{"compound": "LaAu2In3", "space_group": "C2/m", "method": "r²SCAN", "Fermi-level DOS projected onto La 5d orbitals (per eV per La atom)": 0.57, "Fermi-level DOS projected onto La 4f orbitals (per eV per La atom)": 0.075, "Fermi-level DOS projected onto Au 5d orbitals (per eV per Au atom)": 0.051, "Fermi-level DOS projected onto In 5s orbitals (per eV per In atom)": 0.041, "Fermi-level DOS projected onto In 5p orbitals (per eV per In atom)": 0.26}
{"compound": "Y2ScAg6", "space_group": "C2/m", "method": "r²SCAN", "Fermi-level DOS projected onto Y 4d orbitals (per eV per Y atom)": 0.98, "Fermi-level DOS projected onto Sc 3d orbitals (per eV per Sc atom)": 0.78, "Fermi-level DOS projected onto Ag 4d orbitals (per eV per Ag atom)": 0.039}
{"compound": "La2Zn3GaGe4", "space_group": "P-4m2", "method": "r²SCAN", "Fermi-level DOS projected onto La 5d orbitals (per eV per La atom)": 0.43, "Fermi-level DOS projected onto La 4f orbitals (per eV per La atom)": 0.16, "Fermi-level DOS projected onto Zn 3d orbitals (per eV per Zn atom)": 0.010, "Fermi-level DOS projected onto Ga 4s orbitals (per eV per Ga atom)": 0.083, "Fermi-level DOS projected onto Ga 4p orbitals (per eV per Ga atom)": 0.22, "Fermi-level DOS projected onto Ge 4s orbitals (per eV per Ge atom)": 0.045}
{"compound": "Zr5Pd4Zn", "space_group": "P4/mmm", "method": "r²SCAN", "Fermi-level DOS projected onto Zr 4d orbitals (per eV per Zr atom)": 1.17, "Fermi-level DOS projected onto Pd 4d orbitals (per eV per Pd atom)": 0.32, "Fermi-level DOS projected onto Zn 3d orbitals (per eV per Zn atom)": 0.010}